monoclinic Ga2SeTe2 [Cc, No. 9], P substitutional on Se, on 1 of 6 sublattice sites by TM (remark: doubtful: it includes the strain energy of another functional's geometry) -> substitution energy 1.72 eV
Sc2SbBi [Pbcm], Se substituting for Bi, 1 in 8 by PBEsol -> substitution energy -1.73 eV
tetragonal Y2BiO2 [I4/mmm, No. 139], Ge substitutional on Bi, on 1 of 5 sublattice sites by PBEsol -> substitution energy 1.07 eV
rhombohedral Cr2TiTa2C5 [R3m, No. 160], Nb substitutional on Ti, on 1 of 4 sublattice sites by SevenNet-l3i5 (machine-learned potential) (remark: not the ground state) -> substitution energy 0.99 eV
HfGe2 [C2/c], Ta substituting for Hf, 1 in 10 by optPBE-vdW (remark: doubtful: it includes the strain energy of another functional's geometry) -> substitution energy 1.41 eV
MoSi2-type Au2Al, Cd substitutional on Al, on 1 of 16 sublattice sites by PET-OMAD-S (machine-learned potential) -> substitution energy 0.80 eV
rhombohedral ScInS2 [R-3m, No. 166], Cd substitutional on In, on 1 of 7 sublattice sites by PBEsol (remark: doubtful: the cell's symmetry or starting geometry may have kept it from a lower structure) -> substitution energy 0.70 eV
monoclinic Ni2Au2In [C2/c, No. 15], Ag substitutional on Au (next to 2 Au, 2 In and 6 Ni), on 1 of 12 sublattice sites by r²SCAN -> substitution energy 0.36 eV
orthorhombic GeS2 (germanium disulphide) [Fdd2, No. 43], Sn substitutional on S (site 1 of 3), on 1 of 24 sublattice sites by LDA (remark: doubtful: it includes the strain energy of another functional's geometry) -> substitution energy 1.31 eV
VAgGa [P4/nmm], Cr substituting for V, 1 in 8 by r²SCAN -> substitution energy 0.52 eV
monoclinic La6AgGa [C2/m, No. 12], Zn substitutional on Ag, on 1 of 4 sublattice sites by SevenNet-l3i5 (machine-learned potential) (remark: doubtful: it relaxed to a cell whose proportions differ from the given one's by over 8%) -> substitution energy -0.07 eV
triclinic TaNb6Ru7 [P-1, No. 2], W substitutional on Nb (8-fold site), on 1 of 12 sublattice sites by PBEsol -> substitution energy 1.01 eV
tetragonal TiNb2Ga4 [I4/mmm, No. 139], W substitutional on Ti, on 1 of 4 sublattice sites by optB88-vdW (remark: doubtful: it includes the strain energy of another functional's geometry) -> substitution energy 2.56 eV
orthorhombic MgLa2Sn8 [Cmmm, No. 65], Sb substitutional on Sn (site 2 of 3), on 1 of 24 sublattice sites by PBEsol -> substitution energy -0.06 eV
tetragonal TaRuPd2 [P4/mmm, No. 123], Hf substitutional on Ta, on 1 of 8 sublattice sites by vdW-DF3-opt1 (remark: doubtful: it includes the strain energy of another functional's geometry) -> substitution energy -0.98 eV
B20 PtAl [P2_13, No. 198], Pd substitutional on Al, on 1 of 16 sublattice sites by PBEsol -> substitution energy 2.21 eV
tetragonal Ta2Si (ditantalum silicide) [I4/mcm, No. 140], Cd substitutional on Ta, on 1 of 16 sublattice sites by PET-MAD-S 1.6 (machine-learned potential) -> substitution energy 2.57 eV
rhombohedral Nb2WMo4 [R3m, No. 160], Sn substitutional on Nb (site 1 of 2), on 1 of 8 sublattice sites by PBEsol -> substitution energy 0.88 eV
hexagonal Sr2NiCuSb2 [P-6m2, No. 187], Co substitutional on Ni, on 1 of 4 sublattice sites by AM05 (remark: doubtful: it includes the strain energy of another functional's geometry) -> substitution energy 0.94 eV
tetragonal Ba2HfNbO6 [I4/mmm, No. 139], Se substitutional on O, on 1 of 18 sublattice sites by vdW-DF-C09 (remark: doubtful: it includes the strain energy of another functional's geometry) -> substitution energy 6.03 eV
Ta2NbWC3 [R3m], Ti substituting for Nb, 1 in 4 by r²SCAN -> substitution energy -0.87 eV
SrZnSb2 [P4/nmm], Y substituting for Sr, 1 in 8 by r²SCAN+SOC (remark: doubtful: it includes the strain energy of another functional's geometry) -> substitution energy 0.26 eV
tetragonal Cs2GeClBr5 [I4mm, No. 107], Sn substitutional on Ge, on 1 of 4 sublattice sites by PET-OMat-S (machine-learned potential) -> substitution energy -1.14 eV
monoclinic Sr2SnF8 [C2/m, No. 12], Sb substitutional on Sn, on 1 of 4 sublattice sites by PET-OMat-S (machine-learned potential) -> substitution energy 1.71 eV